Calculated properties

Task: estimate the transition-state theory on r²SCAN+rVV10 with PBEsol's prefactor result for a single Ru adatom at a square-microfaceted A step of Ru(0001) whose edge has Zn in every third site (remark: this method missed its lab check on barriers; the adatom is metastable, as it's lower once it enters or rearranges the surface; the slab's magnetism may be an artefact; the added element's arrangement is assumed; the prefactor is assumed, and may be tenfold off).
Answer: Γex per path for step descent at 25 °C 98000 s⁻¹, Γex per path for step descent at 100 °C 3.2e+06 s⁻¹, Γex per path for step descent at 250 °C 1.7e+08 s⁻¹ and Γex per path for step descent at 400 °C 1.5e+09 s⁻¹

Q: What does HSE06 on r²SCAN geometries give for a Ga atom (bonded to 5 O; to 6 O without the defect; 2.05 Å from the defect) at an O vacancy holding one H (charge +1; as H on metal; the missing O was bonded to 3 In and 1 Ga; nearest metals Ga at 2.1 Å, In at 2.2 Å, In at 2.3 Å, In at 2.6 Å and Zn at 3.6 Å) in amorphous In-Ga-Zn oxide (In:Ga:Zn = 3:2:1) (remark: such values missed their lab check; a learned potential made the glass)?
A: The C_Q (e²qQ/h) of ⁷¹Ga is 11.4 MHz.